First-principles data

W in Im-3m, no. 229, ordered substitutional alloy with Ti occupying 1/16 of the W sites, uncharged W₁₅Ti ordered cell, symmetry Pm-3m, pulled along [100] under uniaxial stress by RPBE → true tensile stress (at 15% tensile strain) 28.6 GPa, true tensile stress (at 16.1% tensile strain) 28.6 GPa, true tensile stress (at 17.5% tensile strain) 28.5 GPa, true tensile stress (at 20% tensile strain) 26.2 GPa
amorphous In-Ga-Zn-O (In:Ga:Zn = 1:4:1), O atom (bonded to 2 Ga and 1 Zn; 3.98 Å from the defect) at an O vacancy holding two H (charge 0; as two H on metals; the missing O was bonded to 1 In, 1 Ga and 1 Zn; nearest metals Ga at 1.7 Å, Zn at 2.1 Å, In at 2.3 Å, Ga at 3.3 Å and Ga at 3.7 Å) by HSE06 on r2SCAN geometries (remark: such values missed their lab check; a learned potential made the glass; the sign means little, as η is near 1) → quadrupole coupling C_Q of ¹⁷O 5.43 MHz